First-principles data

| Compound | Space group | Case | Method | Remark | Result |
|---|---|---|---|---|---|
| the gas-phase silylation Cu(acac)2 + SiHCl3 → Cu(SiCl3)(acac) + Hacac | - | Hacac: acetylacetone (enol), acac: acetylacetonate | ωB97M-V//ωB97X-D3(BJ) | not checked against measurements | ΔH<sub>rxn</sub> at 298 K 105.7 kJ/mol; reaction Gibbs energy Δ<sub>r</sub>G at 100 °C and 1 bar 93.7 kJ/mol; reaction Gibbs energy Δ<sub>r</sub>G at 200 °C and 1 bar 91.0 kJ/mol; reaction Gibbs energy Δ<sub>r</sub>G at 300 °C and 1 bar 88.4 kJ/mol; reaction Gibbs energy Δ<sub>r</sub>G at 400 °C and 1 bar 85.9 kJ/mol |
| diffusion of the pair of substitutional O and a vacancy on N sites along the Σ5 (310)[001] symmetric tilt grain boundary in rock-salt TiN | - | - | r2SCAN | not checked against measurements | migration energy along [001] 3.13 eV; migration energy along [1-30] 2.78 eV; migration barrier along the easiest direction, referenced to bulk -0.62 eV; migration barrier in the easiest direction minus the bulk's, plus the segregation energy -1.62 eV |
| CH<sub>3</sub>F(ads) → CH<sub>3</sub>(ads) + F(ads) on Al-terminated NiAl(100) | - | - | RPBE//rev-vdW-DF2 | not checked against measurements | reaction energy relative to isolated adsorbed species, without coadsorbate interactions -3.06 eV |
| beta-Si3N4 | P63/m | Ge on Si's site next to Mg on Si's site, charge -1, spin 1/2, about Cs symmetry, nucleus: Si with 4 N at 1.73 to 1.74 Å, 3.31 Å from the atom with the most spin, mean of 2 alike | HSE06 | - | spin-up minus spin-down electron count in the atom's Voronoi cell 0.000 electrons; d-projected spin magnetization within the atom's PAW sphere 0.001 electrons |
| reactant complex of the gas-phase reaction Mo(MeCp)(CO)(NO) + SiH3NHSiH3 → MoH(N(SiH3)2)(MeCp)(CO)(NO) | - | singlet; second reactant: a molecular model of an imide bridge; surface modeled: silicon nitride | ωB97X-D3(BJ) | - | ΔS(298 K, 1 bar) relative to separated reactants -198.9 J/(mol K); Mo···Si separation in the additional bonding contact between the reactants 2.48 Å; Mayer bond index of the additional Mo–Si bond joining the two reactants 0.76; Mo···H separation in the additional bonding contact between the reactants 1.73 Å; Mayer bond index of the additional Mo–H bond joining the two reactants 0.60; sum of Hirshfeld charges on the atoms of the first reactant 0.20 e |
| CH<sub>3</sub>(ads) on O-precovered Rh(111) with an O areal density of 11.9 × 10^14 cm⁻² | - | in-plane cell area 1.01 nm² | RPBE//rev-vdW-DF2 | the same calculation in rev-vdW-DF2 missed its lab check on clean surfaces | adsorption energy E<sub>ads</sub> (negative = bound) -1.26 eV; adsorption energy penalty vs. the clean surface (positive = weaker binding) 0.15 eV |
| monoclinic ZrO<sub>2</sub> | - | N-on-O substitution adjacent to a Sc-on-Zr substitution (N<sub>O</sub>–Sc<sub>Zr</sub>), lowest formation energy configuration for each q | HSE06 | the supercell may bias an open shell's anisotropy; not checked against measurements | P<sub>min</sub> (q = +1, E<sub>F</sub> at VBM), lowest principal value of the elastic dipole tensor P<sub>ij</sub> (P > 0 for expansion) -0.8 eV; middle eigenvalue of the elastic dipole tensor, charge state +1, E<sub>F</sub> at the valence band maximum (positive for lattice expansion) -0.1 eV; largest elastic dipole eigenvalue at charge +1, Fermi energy at the valence-band maximum (positive if the lattice expands) 6.3 eV |
| O vacancy with 2 N in place of 2 O beside it near the interface of orthorhombic Hf0.5Zr0.5O2(100) on amorphous Al2O3 | - | 0.7 Å into the a-Al<sub>2</sub>O<sub>3</sub> from interface 1 | r2SCAN | one site in one model; a lower structure may be missing; not checked against measurements | passivation reaction energy (negative if exothermic) exchanging atoms with N2 molecules and O2 molecules (Fermi level at mid-gap of orthorhombic Hf0.5Zr0.5O2) 8.16 eV |
| the transition state of the gas-phase addition MoO2Cl2 + H2S → MoO(OH)(SH)Cl2 | - | singlet path | ωB97X-D3(BJ) | - | breaking H–S bond length 1.64 Å; bond order (Mayer) of the H–S bond undergoing cleavage 0.50; length of the developing molybdenum–sulfur bond 2.60 Å; Mo–S Mayer bond order (forming bond) 0.77; length of the developing hydrogen–oxygen bond 1.21 Å; H–O Mayer bond order (forming bond) 0.43 |
| c-BN | - | C-on-B substitution (C<sub>B</sub>), total spin moment of 1 μB in the 0 charge state and 0 μB in the -1 charge state | DD-r2SCAN | one charge is never the lowest (negative U) | mass-weighted lattice relaxation ΔQ between the 0 and -1 charge states 2.26 amu^½ Å; maximum atomic displacement between charge states 0 and -1 0.51 Å |
| O vacancy near the SiO<sub>2</sub>/strained-Si<sub>0.75</sub>Ge<sub>0.25</sub>(110) interface, strain set by Si | - | 5.1 Å deep in the a-SiO<sub>2</sub> layer measured from interface 1, bonded to 2 Si | HSE06 | one site in one model; one charge is only metastable; its rebonding leaves an atom further out short of a bond; the defect moves or rebonds away from this site; not converged with the cell's size; this method missed its lab check | E(+2/0) − E<sub>V</sub>, with E<sub>V</sub> of Si<sub>0.75</sub>Ge<sub>0.25</sub> -0.59 eV; thermodynamic transition level (+2/0), energy below the conduction band edge of Si<sub>0.75</sub>Ge<sub>0.25</sub> 1.48 eV; thermodynamic transition level ε(+2/0) relative to the valence band maximum of amorphous SiO<sub>2</sub> 3.23 eV; conduction band minimum of amorphous SiO<sub>2</sub> minus the (+2/0) charge transition level 4.24 eV |
| alpha-Al<sub>2</sub>O<sub>3</sub> | R-3c | C-on-Al substitution adjacent to a Ga-on-Al substitution (C<sub>Al</sub>–Ga<sub>Al</sub>), charge 0, spin 1/2, about C1 symmetry, nucleus: O with 1 C at 1.39 Å and 3 Al at 1.96 to 2.17 Å, 1.39 Å from the atom with the most spin | HSE06 | this charge is never the stable one | ¹⁷O A<sub>iso</sub> -14.2 MHz; anisotropic ¹⁷O hyperfine coupling constant b (A∥ = a + 2b) -13.7 MHz; ¹⁷O C<sub>Q</sub> -9.04 MHz; asymmetry of the EFG tensor 0.23; spin-up minus spin-down electron count in the atom's Voronoi cell 0.067 electrons; s contribution to the site's PAW-sphere spin magnetisation 0.002 electrons |
| chlorine-on-oxygen substitutional defect in InGaZnO<sub>4</sub> (amorphous, 270 K/ps cooling) | - | O site originally coordinated by three Zn at 1.89, 1.95 and 2.10 Å and one In at 2.17 Å | HSE06 (relaxed in HSE06) | a learned potential made the glass; not checked against measurements; one site in one model; includes a lasting rearrangement of the glass | Fermi level, counted upwards from the conduction band minimum, at which the ion takes two electrons and parts into a neutral O vacancy and a distant ion (charge +1) 0.80 eV |
| a-In-Ga-O (cation ratio In:Ga = 2:1) | - | O atom (of those within 4 Å) whose 1s level changes most at an O vacancy holding one H (charge +1) | r2SCAN | such values missed their lab check; a learned potential made the glass; some sites aren't minima in HSE06; some sites include a lasting rearrangement of the glass | ¹⁷O NMR quadrupolar coupling magnitude abs(C_Q), averaged over the 8 sites with 3 O–In and 1 O–Ga bonds each 2.65 MHz; average of abs(C_Q) for oxygen-17 over the 3 sites where it is bound to 4 In 2.57 MHz |
| initially bare Ir(100), after adsorbing 10.2 S per nm² | - | removal of one surface atom as Ir(g), 1.18 nm² cell | r2SCAN+rVV10 | not checked against measurements; an upper bound | lowest-energy removal cost among the sites examined, any ligands taken off the surface 8.49 eV |
| zinc-blende GaAs | - | Bi-on-Ga substitution (Bi<sub>Ga</sub>), charge 0, atom: Ga with 4 As at 2.42 to 2.46 Å, 4.1 Å from the defect | r2SCAN ΔSCF | such values missed their lab check, which had only other elements; one k-point can split like atoms by about 0.3 eV | binding-energy shift of the Ga 2p photoemission peak from its position in the defect-free material -0.01 eV; initial-state component of the gallium 2p XPS chemical shift, referenced to the defect-free host 0.02 eV; ΔE<sub>B</sub>(Ga 2p) due to final-state effects (vs. the pristine host) -0.03 eV |
| 3C-SiC | - | Mg-on-Si substitution (Mg<sub>Si</sub>), 3C polytype, charge +1, spin 3/2, about Td symmetry, nucleus: C with 3 Si at 1.86 Å and 1 Mg at 2.13 Å, with the most spin, mean of 4 alike | r2SCAN on HSE06 geometries | - | spin-up minus spin-down electron count in the atom's Voronoi cell 0.440 electrons |
| hydrolysis of the Si–O bond in Si(OH)<sub>3</sub>-OTi(OH)<sub>3</sub> (titanium silicate cluster model) by water in aqueous solution | - | 3 additional explicit water molecules, pure water, associative mechanism | PBE0-D3(BJ)/SMD//B3LYP-D4 | this method missed its lab check; the change with temperature is unreliable; the metal has fewer neighbors than in many solids, so may react far more easily than its film; the metal may hold too few waters; forms with a further bridge, which can be much lower, were left out | log10(k<sub>Eyring</sub>/s⁻¹) per bond at 80 °C in pure water 1.1; log10(k<sub>Eyring</sub>/s⁻¹) per bond at 160 °C in pure water 1.5 |
| hydroxylated h-La<sub>2</sub>O<sub>3</sub>(0001) (10.0 OH nm⁻²) | - | band of the bend of OH bonded to three La (mixed with the bend of OH bonded to two La; the 2nd highest in wavenumber of 4 such; one mode per cell) at the reacting site before the step O-H* + HfCl4 → O-HfCl3* + HCl, in-plane cell area of 1.2 nm² | r2SCAN+rVV10 | not checked against measurements; one of several forms of this termination | IR band intensity per simulation cell (electric field along the surface normal) 6.6 km/mol |
| a-In-Zn-O (cation ratio In:Zn = 5:1) | - | O atom (bonded to 4 In; 3.99 Å from the defect) at an O vacancy (charge +2; the missing O was bonded to 4 In; nearest metals In at 2.4 Å, In at 2.4 Å, In at 2.5 Å, In at 2.6 Å and Zn at 3.7 Å) | r2SCAN | such values missed their lab check; a learned potential made the glass | nuclear quadrupole coupling constant C_Q of ¹⁷O 2.73 MHz; asymmetry η<sub>Q</sub> of the quadrupole coupling tensor 0.53 |
| AgCl(100) | - | reaction Ag* + Cl* + TMEDA(g) → Ag vacancy + AgCl(TMEDA)(g) (TMEDA = tetramethylethylenediamine) at a top Ag atom (originally bonded to 4 Cl), 1.81 nm² cell | rev-vdW-DF2//r2SCAN+rVV10 | not checked against measurements; the whole slab distorted, so it may not be the real surface | total reaction energy per atom removed 0.81 eV |
| aqueous cleavage of the Si-O bond of Si(OH)<sub>2</sub>-O in the ring Si(OH)<sub>2</sub>O(SiH<sub>2</sub>O) (a cluster model of strained SiO<sub>2</sub>) by HF with HCl | - | associative mechanism, 3 additional explicit waters, preformed etchant complex at 1 mol/L | PBE0-D3(BJ)/SMD//B3LYP-D4 | this method missed its lab check | Gibbs free energy barrier at 25 °C (largest rise from the reactants or any preceding minimum) 29.3 kJ/mol; lg(k/s⁻¹) per bond from Eyring theory at 25 °C and c(preassociated etchant) = 1 mol/L 7.7 |
| reaction Si2Cl6* → 2 SiCl3* on Si-terminated C54-TiSi2(111) precovered with 8.8 Si per nm² | - | in-plane cell area 1.36 nm² | rev-vdW-DF2 | this method missed its lab check on clean surfaces' barriers; DFT didn't follow the whole path; the clean surface's value is doubtful | difference in gas-referenced transition-state energy between the covered and clean surfaces (covered − clean) 0.15 eV |
| gas-phase ligand exchange MoO2(acac)2 + SiH3N(CH3)2 → MoO2(N(CH3)2)(acac) + SiH3OC(CH3)(CHC(CH3)(O)) | - | acac: acetylacetonate | r2SCAN-D4//ωB97X-D3(BJ) | not checked against measurements | ΔH<sub>rxn</sub> at 298 K 52.4 kJ/mol |